Computed values

hexagonal VTi6Sb2 [P-62m, No. 189], lead incorporated on the antimony sublattice (Pb(Sb)), 1 of 6 replaced | DFT-HSE06 | ΔE_sub: 1.34 eV
monoclinic silver nickel oxide (AgNiO2) [C2/c, No. 15], (001) surface plane, 9.9 Å slab | HSE12 | largest local spin magnetic moment μ_spin: 1.020 Bohr magnetons
monoclinic MgSiPAs [Cc, No. 9], (010) surface plane, 8.3 Å slab | DFT-HSE06 | computed minimum vertical band gap: 1.561 eV
orthorhombic HgCd2Te3 [Cmc2_1, No. 36], (110) surface plane, 13.8 Å slab | TASK | electron affinity: 3.60 eV